Calculated properties

## tetragonal YAlN2 in P4/mmm, no. 123
DFT (LDA) results
remark: doubtful: it includes the strain energy of another functional's geometry
alloy formation enthalpy from the Fm-3m parent compounds YN and AlN: 492.4 meV per atom

## Sc2NbZn in P4/mmm, (110) surface, 8.7 Å film
r²SCAN+SOC results
DOS within ~0.2 eV of E_F: 1.026 states/eV per atom

## monoclinic Ag2Cu3In in Cm, no. 8
DFT (LDA) results
DOS within ~0.2 eV of E_F: 0.302 states/eV per atom

## monoclinic ScInAlN3 in P2/m, no. 10, Pb substitutional on Al, 1 in 4
TASK results
calculated maximum gap around the Fermi energy: 0.335 eV
calculated E_gap (HOMO-LUMO): 0.000 eV